{"formula": "Ag1 Cd1 In1 Se3", "sg": "Cm, No. 8", "xc": "HLE16", "theoretical largest energy gap near the Fermi level [eV]": 0.885, "theoretical ε(lowest unoccupied) − ε(highest occupied) [eV]": 0.885}
{"formula": "Cu1 In1 O8 W2", "sg": "P2, No. 3", "xc": "r2SCAN", "theoretical largest energy gap near the Fermi level [eV]": 0.750, "theoretical ε(lowest unoccupied) − ε(highest occupied) [eV]": 0.750}
{"formula": "ordered Mg₀.₁₂₅Zn₀.₈₇₅O", "sg": "C2, No. 5", "case": "neutral V_O defect (site 4 of 4), cell size N_atoms = 32", "xc": "DD-PBE0", "theoretical largest energy gap near the Fermi level [eV]": 3.263, "theoretical ε(lowest unoccupied) − ε(highest occupied) [eV]": 3.263}
{"formula": "In3GaAl2N6", "sg": "R3", "case": "Si substituting for Ga, 1 in 4", "xc": "HSE06", "theoretical largest energy gap near the Fermi level [eV]": 1.785, "theoretical ε(lowest unoccupied) − ε(highest occupied) [eV]": 0.000}